molybdenite (MoS2) (P63/mmc, no. 194), defect pair of O at the S position and F at the S position, 2H polytype, at the measured lattice, charge +1, C3v symmetry by RPBE → average O–Mo bond length over 3 bonds to the defect O 2.051 Å, average F–Mo bond length over 3 bonds to the defect F 2.239 Å